Computed values

rhombohedral AlInO3 (R32) by WC -> calculated band gap 2.46 eV
rhombohedral Al2PAs (R3m), (11-20) surface plane, d_slab = 6.0 Å by PBE+D3(BJ) -> calculated band gap 0.36 eV
hexagonal AlN (P-6m2), 2D form, number of layers: 1 by GGA-PBE -> calculated band gap 2.91 eV [lab value: bulk AlN (P63mc): band gap = 6.1 eV (direct)]
monoclinic SnCuAg2 (P21/m) by r2SCAN+SOC -> calculated band gap 0.00 eV
Ga2Al4TeSe5, 2D form by HSE -> calculated band gap 2.76 eV
CuFeOSe (P3m1) by GGA-PBE (remark: not the ground state) -> calculated band gap 0.00 eV
monoclinic ZnSn2O3 (P21/m), 2D form, 2-layer stack by PBE+D3(BJ) -> calculated band gap 1.57 eV
rhombohedral NiMnTe2 (R3m) by rev-vdW-DF2 -> calculated band gap 0.00 eV